Calculated properties

According to r²SCAN, Zr₂Ta₂C₃ [C2/m] has a shortest distance from Zr to its first shell of neighbours of 2.299 Å and a longest distance from Zr to its first shell of neighbours of 2.366 Å.
According to r²SCAN+D3(BJ), zirconium ditelluride [P6₃mc] (ε_[11-20] = +1.2%, uniaxial) (remark: doubtful: the cell may not be fully relaxed) has a shortest distance from Zr to its first shell of neighbours of 2.897 Å and a longest distance from Zr to its first shell of neighbours of 2.914 Å.
According to HSE06, Sr2Zr3O8 [C2/m] has a shortest distance from Zr to its first shell of neighbours of 2.042 Å and a longest distance from Zr to its first shell of neighbours of 2.223 Å.
At the r²SCAN+D3(BJ) level, ZrW₂MoSe₃S₅ [Pm] shows a shortest distance from Zr to its first shell of neighbours of 2.481 Å and a longest distance from Zr to its first shell of neighbours of 2.685 Å.
At the r²SCAN+D3(BJ) level, HfZrTi2Te8 [P2/m] shows a shortest distance from Zr to its first shell of neighbours of 2.869 Å and a longest distance from Zr to its first shell of neighbours of 2.880 Å.
At the PBEsol level, ZrIrNiSn [R3m] (ε_[11-20] = +1.2%, uniaxial) (remark: doubtful: the cells may differ in a second way, such as a distortion that only some of them made, so their differences needn't come from the stated change) shows a shortest distance from Zr to its first shell of neighbours of 2.737 Å.
According to r²SCAN, Zr₆CN₅ [C2/m] has a shortest distance from Zr to its first shell of neighbours of 2.272 Å and a longest distance from Zr to its first shell of neighbours of 2.341 Å.
At the PBEsol level, HfZrMo4O16 [C2/m] shows a shortest distance from Zr to its first shell of neighbours of 2.068 Å and a longest distance from Zr to its first shell of neighbours of 2.087 Å.